Computed values

*SiICH₃ → *SiCH₃ + *I on C54-TiSi₂(111) (Si-terminated) by RPBE//rev-vdW-DF2 (remark: not checked against measurements) -> reaction energy (each species adsorbed separately) -0.03 eV
alpha-trisilicon tetranitride, N-site O (O<sub>N</sub>), 6c Wyckoff site, 3 Si neighbors, mean distance 1.73 Å by DD-RSH-CAM (remark: this method missed its lab check) -> highest stable charge 1 e, lowest stable charge -1 e
amorphous SiO2 with 4.1 OH per nm², tricarbonyl(1,3-cyclohexadiene)ruthenium adsorbed on a full inhibitor layer of bis(dimethylamino)dimethylsilane (bound by SiMe2(NMe2)2 + H* → SiC4H12N* + C2H7N; 2.1 per nm²), 1.45 nm² cell by transition-state theory on HSE06-D3(BJ)//r²SCAN+rVV10 (remark: not checked against measurements; one patch of a glass that a learned potential made; the slab has a lower form; with estimated vibrations) -> Arrhenius activation energy of molecular desorption (250 °C) 0.67 eV, log10 of the rate constant of molecular desorption in s⁻¹ (150 °C) 10.0, log10 of the rate constant of molecular desorption in s⁻¹ (250 °C) 11.6, log10 of the rate constant of molecular desorption in s⁻¹ (350 °C) 12.6
outward diffusion of O at the Rh(100) surface, the most weakly bound atom of an adsorbed layer of 10.4 O atoms/nm² (6 per cell), with the others left on the surface, from its most stable site up to 2.15 Å deep to that on the surface by RPBE + harmonic transition-state theory on rescaled rev-vdW-DF2 geometries and vibrations (remark: not checked against measurements; the layer reconstructs the surface, and other reconstructions may be lower) -> log10 of the rate constant in s⁻¹ (200 °C) 10.9, log10 of the rate constant in s⁻¹ (300 °C) 11.3, log10 of the rate constant in s⁻¹ (400 °C) 11.5
first activated complex in the rupture of the Si–N linkage of Si(NH<sub>2</sub>)<sub>2</sub>F-NHSiH<sub>3</sub> (cluster representing silicon nitride) by H2O with the participation of H<sub>3</sub>PO<sub>4</sub> in the aqueous phase, 3 further explicit waters, etchant at 1 mol/L, associative path; at this point: Si-O forms by ωB97M-V/SMD//B3LYP-D4 -> Si-N Wiberg bond order (bond to the leaving group) 0.87, intrinsic atomic orbital charge on the central Si 1.87 e, intrinsic atomic orbital charge on the leaving N -1.18 e, Si-O Wiberg bond order (forming bond) 0.14
amorphous In-Zn oxide (In:Zn = 1:3), Zn atom (bonded to 4 O; to 5 O without the defect; 3.01 Å from the defect) at interstitial H (charge -1; as H on metal; nearest metals Zn at 1.7 Å, Zn at 1.7 Å, In at 2.6 Å, Zn at 2.8 Å and Zn at 3.0 Å) by LAK on r²SCAN geometries (remark: such values missed their lab check; a learned potential made the glass; usually not the lowest form at this charge; includes a lasting rearrangement of the glass) -> quadrupole coupling C_Q of ⁶⁷Zn 31.2 MHz
elemental silicon-I, Hf at a substitutional site (Hf<sub>Si</sub>), lowest-energy structure taken separately for each charge by DD-r²SCAN -> isotropic principal value of the elastic dipole (positive if it expands the crystal) (charge 0) 9.2 eV
interstitial C at the asymmetric 35.4° grain boundary (1 -4 1)/(-11 -4 5) (Σ27) in fcc Cu, site ranked 2 of 65 from the most stable by a learned potential, 1.23 solute atoms per nm² by r²SCAN (remark: not checked against measurements) -> segregation energy from its most stable site in bulk Cu (negative if bound) -0.96 eV
clean amorphous InGaZnO<sub>4</sub> surface, surface O atom (bonded to Ga and In, and to Mg of the adsorbate; 0.1 Å below the adsorbate-free surface's top heavy atom) beside intact adsorbed MgCp2, 0.86 nm⁻² coverage by r²SCAN+rVV10 (remark: one small patch, and a learned potential made the glass; partly dissociated, with a bond stretched by over 18%; at best metastable, as a reacted form is lower) -> bond length O-Ga 1.84 Å, bond length O-In 2.04 Å, bond length O-Mg (to the adsorbate) 1.93 Å
Si<sub>0.5</sub>Ge<sub>0.5</sub>(100) with OH on each dimer's Si and H on its Ge, on alternate sides of the row, with adsorbed NH<sub>2</sub>, adsorbed without dissociation, 0.82/nm² by RPBE-D3//r²SCAN+rVV10 (remark: not checked against measurements; one random arrangement of the alloy; at best metastable, as a reacted form is lower in r2SCAN+rVV10; a bond of the surface opens) -> adsorption energy (negative if bound) -2.03 eV
ScCu<sub>2</sub>Si<sub>2</sub> in #139 by LAK (remark: not checked against measurements) -> product ρλ of resistivity and mean free path (constant mean free path, along a) 18.4 ×10⁻¹⁶ Ω m², product ρλ of resistivity and mean free path (constant mean free path, along c) 18.6 ×10⁻¹⁶ Ω m², product ρλ of resistivity and mean free path (constant mean free path, averaged over directions) 18.5 ×10⁻¹⁶ Ω m²
zircon-type hafnium(IV) silicate, Si-site B (B<sub>Si</sub>), charge +1, spin 1, about C2v symmetry, nucleus: Hf with 8 O at 2.11 to 2.28 Å, 3.99 Å from the atom with the most spin by PBEsol on HSE06 geometries (remark: a lower, rearranged state exists; another electronic state than HSE06's; the isotropic part lacks core polarization) -> isotropic ¹⁷⁷Hf hyperfine coupling a -3.03 MHz, axial ¹⁷⁷Hf hyperfine coupling b (A∥ = a + 2b) -0.01 MHz